{"formula": "Au⁺ + C2H4 + 2e⁻ product channel in the electron ionization of gas-phase Au(C2H4)", "xc": "PBE0-D3(BJ)//ωB97X-D3(BJ)", "remark": "not checked against measurements", "reaction threshold energy from thermochemistry at 0 K [eV]": 9.84}
{"formula": "the gas-phase dissociative electron attachment e⁻ + Te(OH)(OEt) → Te(OEt) + OH⁻", "xc": "B2GP-PLYP-D3(BJ)//ωB97X-D3(BJ)", "remark": "not checked against measurements", "reaction threshold energy from thermochemistry at 0 K [eV]": 1.08}
{"formula": "gas-phase dissociative ionization e⁻ + HfCpCl2 → HfCpCl + Cl⁺ + 2 e⁻", "xc": "CCSD(T)//ωB97X-D3(BJ)", "remark": "not checked against measurements; a ground state's spin is unsure", "reaction threshold energy from thermochemistry at 0 K [eV]": 18.11}
{"formula": "the gas-phase dissociative electron attachment e⁻ + CHI2 → CI2 + H⁻", "xc": "B2GP-PLYP-D3(BJ)//ωB97X-D3(BJ)", "remark": "not checked against measurements", "reaction threshold energy from thermochemistry at 0 K [eV]": 3.34}